First-principles data

Al₂PtRu₂Ti (#65) / PBEsol / calculated band gap E_g 0.00 eV
SnAg₂Se₂Te (#36) / PBEsol / calculated band gap E_g 0.00 eV
SrCaF4 (R-3m) / HSE12 / calculated band gap E_g 9.61 eV
Ag₆N₂O₆SeS (#146) / MN12-SX / calculated band gap E_g 2.27 eV
two-layer pseudowollastonite (CaSiO3) (C2/c) / evGW0@r2SCAN / calculated band gap E_g 7.60 eV
Co₂RuNb (#123) / HSE06 / calculated band gap E_g 0.00 eV
antifluorite K₂O / GW (G0W0@r2SCAN) / calculated band gap E_g 3.24 eV
TcBa₂H₇ (#8) / HSE06 / calculated band gap E_g 2.66 eV
K₂CsSb (#225) / HSE06 / calculated band gap E_g 1.59 eV [expt.: band gap = 1.0 eV]
Pd6AgAu3In2 (Cm) / PBEsol+DMFT / calculated band gap E_g 0.00 eV
zincblende ZnS (#216), ε = +2% along [001], all other strain components zero / HSE06 / calculated band gap E_g 3.26 eV [expt.: unstrained ZnS (cubic, F-43m): band gap = 3.8 eV (single crystal)]
Ga5P3Sb2 (R3m), on the lattice of In5P3Sb2 / r2SCAN / calculated band gap E_g 0.00 eV
SiC (#44), (100) in-plane biaxial strain of +1.6%, no out-of-plane cell relaxation / HSE06 / calculated band gap E_g 1.37 eV [expt.: unstrained SiC (hexagonal, P63mc): band gap = 3.26 eV]
C49-TiSi₂, +1% (100) biaxial strain / HISS / calculated band gap E_g 0.00 eV [expt.: unstrained TiSi2 (C49, Cmcm): band gap = 0 eV (metallic, no gap)]
Al₆InN₇ (#160) / HSE06 / calculated band gap E_g 2.53 eV
TiNi5 (Cmmm), -3% uniaxial strain along [001], other dimensions held / SOGGA / calculated band gap E_g 0.00 eV